First-principles data

With Stillinger-Weber (force field), we obtain for CdHg5S2Se4 (space group P1, #1) (+0.5% biaxial strain parallel to (001)) a lowest optical phonon at the zone centre (negative if imaginary) of 51.43 cm⁻¹.
With DFT (r2SCAN), we obtain for Ge5Si2C (space group P3m1, #156) (uniaxial strain ∥ [11-20]: +1.5%, transverse dimensions constant) a mean distance to the nearest neighbour of 2.235 Å, a shortest distance from Ge to its first shell of neighbours of 2.260 Å and a longest distance from Ge to its first shell of neighbours of 2.469 Å.
Calculations on TaZrWMo (space group F-43m, #216) with PET-OMAD-S (machine-learned potential) yield a formation energy of 0.0 eV per atom.
With CHGNet 0.3.0 (machine-learned potential), we obtain for SnCSi (space group Imm2, #44) (+2.4% biaxial strain parallel to (001)) a lowest optical phonon at the zone centre (negative if imaginary) of 82.35 cm⁻¹.